Simulation summary

* In-Ga-Zn oxide (amorphous, 1:1:2 metal atomic ratio), Zn atom (neighbours O at 1.86, 1.87 and 1.97 Å; nearest metal Ga at 2.89 Å; 2.34 Å from the defect) at an O vacancy (charge +1; the missing O was bonded to 2 Ga and 1 Zn; nearest metals Ga at 1.9 Å, Zn at 2.3 Å, Ga at 2.4 Å, Zn at 3.1 Å and Ga at 3.5 Å): LAK on r²SCAN geometries (remark: not checked against measurements; a learned potential made the glass; the isotropic part lacks core polarization; this form is never the stable one in HSE06) isotropic HFCC of ⁶⁷Zn 30.7 MHz, principal ⁶⁷Zn HFCC (smallest in magnitude) 20.2 MHz, principal ⁶⁷Zn hyperfine coupling constant of intermediate magnitude 27.8 MHz, ⁶⁷Zn hyperfine coupling Azz (largest-magnitude principal value) 44.2 MHz
* amorphous InGaZnO4 generated with a cooling rate of 270 K/ps, Zn atom (neighbours O at 1.80, 1.92 and 2.01 Å; nearest metal Ga at 3.08 Å; 2.19 Å from the defect) at an O vacancy with one H 3.7 Å away (charge 0; as H on metal; the missing O was bonded to 2 In and 1 Ga; the metals nearest to the vacant site are In at 2.0 Å, Zn at 2.2 Å, Zn at 2.6 Å, Zn at 2.7 Å and Ga at 2.9 Å): HSE06 on r²SCAN geometries (remark: not checked against measurements; a learned potential made the glass; it may ionize in a larger cell; the isotropic part lacks core polarization) isotropic HFCC of ⁶⁷Zn -0.7 MHz, principal ⁶⁷Zn HFCC (smallest in magnitude) -1.5 MHz, principal ⁶⁷Zn hyperfine coupling constant of intermediate magnitude 2.4 MHz, ⁶⁷Zn hyperfine coupling Azz (largest-magnitude principal value) -3.2 MHz